r2SCAN+U predicts that CoPtIrO6 (space group P-31c) has a 2p-projected electron count per O site in the occupied bands of 4.8 and an E_F-referenced center of mass of the occupied O 2p partial DOS of -4.08 eV. r2SCAN+rVV10 gives C2H7BF4N4O (space group P21/c) a 2p-projected electron count per C site in the occupied bands of 1.8, a barycentre of the filled part of the C 2p band referenced to the valence band edge E_v of -5.96 eV, a 1s-projected electron count per H site in the occupied bands of 0.5, a barycentre of the filled part of the H 1s band referenced to the valence band edge E_v of -7.25 eV, a 2p-projected electron count per B site in the occupied bands of 0.8 and a barycentre of the filled part of the B 2p band referenced to the valence band edge E_v of -6.05 eV. r²SCAN gives Ti4CrIr3 (space group P4/mmm) a 3d-projected electron count per Ti site in the occupied bands of 2.8, an E_F-referenced center of mass of the occupied Ti 3d partial DOS of -2.80 eV, a 3d-projected electron count per Cr site in the occupied bands of 5.3, an E_F-referenced center of mass of the occupied Cr 3d partial DOS of -1.49 eV, a 5d-projected electron count per Ir site in the occupied bands of 8.0 and an E_F-referenced center of mass of the occupied Ir 5d partial DOS of -4.04 eV. r²SCAN predicts that Y6Ge3Se2S (space group C2/m) has a 4d-projected electron count per Y site in the occupied bands of 1.9, a 4s-projected electron count per Ge site in the occupied bands of 1.4, an E_F-referenced center of mass of the occupied Ge 4s partial DOS of -7.83 eV, a 4p-projected electron count per Ge site in the occupied bands of 3.3, an E_F-referenced center of mass of the occupied Ge 4p partial DOS of -1.38 eV and a 4p-projected electron count per Se site in the occupied bands of 4.7.